First-principles data

formula	space group	system	functional	remark	defect formation enthalpy ΔH_f [eV]
CsRbOs4O12	I-4m2, no. 119	neutral Os vacancy, 36-atom supercell, referenced to the pure elements	r2SCAN	doubtful: it includes the strain energy of another functional's geometry	3.9
Zr2Co2PSb	R3m, no. 160	neutral Sb vacancy, 24-atom supercell, referenced to the pure elements	PET-OMat-S (machine-learned potential)	-	4.9
CSi2	P3m1, no. 156	neutral C vacancy (site 2 of 2), supercell of 24 atoms, under silicon-rich conditions	MACE-MPA-0 (machine-learned potential)	-	2.3
HfSn2S4Se2	P3m1, no. 156	neutral Se vacancy (next to 3 Sn), 36-atom supercell, referenced to the pure elements	PET-OMat-S (machine-learned potential)	doubtful: it includes the strain energy of another functional's geometry	1.0